{"compound": "low-cristobalite SiO2(101) (single-silanol coverage: 4.9 nm⁻²)", "system": "band of the rock of CH3 bonded to N (the 4th highest in wavenumber of 5 such; 4 modes per cell) at the reacting site after the step O-H* + SiMe2(NMe2)2 → O-SiMe(NMe2)2* + CH4, simulation cell of 1.6 nm²", "method": "GGA-PBEsol", "remark": "such values missed their lab check in r2SCAN+rVV10; the product may have lower forms", "intensity-weighted band centre (harmonic) [cm^-1]": 1062}
{"compound": "clean (0001) surface of the β polymorph of Si3N4", "system": "band of the symmetric Si-N stretch of N bonded to Hf and two Si (mixed with the skeletal bend at Si bonded to Cl, Hf and three N; one mode per cell) at the reacting site after the step HfCl4 → HfCl3* + Cl*, simulation cell of 1.5 nm²", "method": "r2SCAN+rVV10", "remark": "such values missed their lab check in r2SCAN+rVV10; the product may have lower forms; less sure, as it couples to atoms that were held", "ω_harm [cm^-1]": 814}
{"compound": "4H-SiC", "system": "carbon–hydrogen complex (C_Si–H_i), 4H polytype, charge -1, Cs symmetry, local vibrational mode: the 3rd highest of 3, a bend or wag of H across its bond to C", "method": "PBEsol at r2SCAN's lattice", "harmonic vibrational wavenumber [cm^-1]": 1286}
{"compound": "clean Si(001)-(2×1) surface", "system": "band of the bend of GeH bonded to three Si (2 modes per cell) at the reacting site after the step AsH3(g) → AsH2* + H* (at neighbouring atoms of two dimers in one row (bare Ge and bare Ge)), simulation cell of 2.4 nm²", "method": "rev-vdW-DF2", "remark": "the product may have lower forms", "intensity-weighted band centre (harmonic) [cm^-1]": 532}
{"compound": "theta-Al2O3", "space_group": "C2/m, #12", "system": "nitrogen–vacancy complex (N_O–V_Al), charge +3, at a 3-fold site of O, Cs symmetry, local vibrational mode: the highest of 2", "method": "PBEsol at r2SCAN's lattice", "remark": "its lab check passed, but had no case like this", "harmonic vibrational wavenumber [cm^-1]": 1127}
{"compound": "monoclinic HfO2", "system": "nitrogen–strontium complex (N_O–Sr_Hf), charge +2, at a 3-fold site of O, C1 symmetry, local vibrational mode: the 2nd highest of 2", "method": "RPBE at r2SCAN's lattice", "remark": "its lab check passed, but had no case like this", "harmonic mode frequency ω (96-site supercell, Brillouin zone sampled at one point) [cm^-1]": 822}
{"compound": "β-Ga2O3", "system": "oxygen self-interstitial (O_i), charge 0, at a 3-fold site of O, C1 symmetry, local vibrational mode: the only one, mainly a stretch of O-O", "method": "PBEsol at r2SCAN's lattice", "remark": "its lab check passed, but had no case like this", "harmonic vibrational wavenumber [cm^-1]": 994}
{"compound": "clean Ge(001)-(2×1) surface", "system": "band of the bend of GeH bonded to three Ge (2 modes per cell) at the reacting site after the step Si2H6(g) → Si2H5* + H* (at neighbouring atoms of two dimers in one row (bare Ge and bare Ge)), simulation cell of 2.6 nm²", "method": "GGA-PBEsol", "remark": "the product may have lower forms", "intensity-weighted band centre (harmonic) [cm^-1]": 526}
{"compound": "H/Si0.25Ge0.75(001)-(2×1) (covered except at the reacting site)", "system": "band of the antisymmetric Si-H stretch of SiH3 bonded to Si (4 modes per cell) at the reacting site after the step Si2H6(g) → SiH3* + SiH3* (at the two atoms of one dimer (bare Si and bare Si)), simulation cell of 2.5 nm²", "method": "rev-vdW-DF2", "remark": "the product may have lower forms", "intensity-weighted band centre (harmonic) [cm^-1]": 2140}
{"compound": "gaseous B(OH2)⁻", "system": "singlet, in loosely held pieces, anion of: aquaboron", "method": "ωB97X-D3(BJ)", "mode 1 harmonic frequency (6 modes sorted low to high) [cm^-1]": 78, "mode 2 harmonic frequency (6 modes sorted low to high) [cm^-1]": 235, "mode 3 harmonic frequency (6 modes sorted low to high) [cm^-1]": 528, "mode 4 harmonic frequency (6 modes sorted low to high) [cm^-1]": 541, "mode 5 harmonic frequency (6 modes sorted low to high) [cm^-1]": 1752, "mode 6 harmonic frequency (6 modes sorted low to high) [cm^-1]": 4271}
{"compound": "h-BN", "system": "interstitial hydrogen atom (H_i), at the measured lattice, charge +1, C3v symmetry, local vibrational mode: the only one, mainly a stretch of N-H", "method": "RPBE", "harmonic vibrational wavenumber [cm^-1]": 3102}